Computed values

| crystal | symmetry | case | theory | remark | result |
|---|---|---|---|---|---|
| rhombohedral Ga4 Ni3 Sr3 | R3m | (11-20) face, 10.3 Å slab | HSE06 | - | workfunction 2.99 eV |
| tetragonal C1 N4 Nb1 Ti4 | I4/mmm | - | PBEsol | - | E_form -1.63 eV atom⁻¹ |
| WTiSiGe3 | C2 | - | HSE06 | - | N(E) within ~0.4 eV of EF 0.265 states/eV per atom |
| C14 Be2W | - | zirconium incorporated on the tungsten sublattice (ZrW), 1 in every 12 substituted | LDA | doubtful: it includes the strain energy of another functional's geometry | substitutional energy 1.39 eV |
| orthorhombic Ag3 Au2 | Fdd2 | (010) face, 10.5 Å slab | HSE06 | - | calculated energy band gap 0.00 eV |
| Cs2NaTiF6 | Fm-3m | (110) surface, 12.3 Å film | PBEsol | - | N(E) within ~0.2 eV of EF 0.629 states/eV per atom; spin polarisation near the Fermi level 100 %; maximum atom-resolved spin moment 0.829 Bohr magnetons |
| L12 Fe3Ga | - | chromium incorporated on the gallium sublattice (CrGa), 1 in every 8 substituted | PET-OMat-S (machine-learned potential) | - | substitutional energy 1.00 eV |
| orthorhombic Nb1 P1 Rh1 | Pnma | neutral vacant niobium site (VNb), 24 atoms per supercell | AM05 | - | N(E) within ~0.4 eV of EF 0.513 states/eV per atom |
| TaRh2 | Pnma | (001) surface, 16.5 Å film | PET-OMAD-S (machine-learned potential) | - | specific surface energy 2.47 J/m^2 |
| orthorhombic Ag5 In3 | Amm2 | - | r2SCAN+SOC | doubtful: it includes the strain energy of another functional's geometry | mixing energy relative to Ag and In in the P63/mmc structure -44.91 meV atom⁻¹ |
| RbGaP | C2/m | neutral P interstitial, 36-atom cell | HLE17 | - | calculated largest energy gap near the Fermi level 0.928 eV; calculated ε(lowest unoccupied) − ε(highest occupied) 0.000 eV |
| double perovskite La2FeCoO6 | R-3 | (11-20) face, 8.2 Å slab | HSE12 | - | calculated energy band gap 3.01 eV |